With r²SCAN, we obtain for a B interstitial in iridium (Ir) (space group #225) (lowest-energy site, B coordinated by 6 Ir) a shortest B-Ir interatomic distance of 2.05 angstrom and a separation of the boron atom from the closest ideal B-neighboring iridium lattice site of 1.93 angstrom.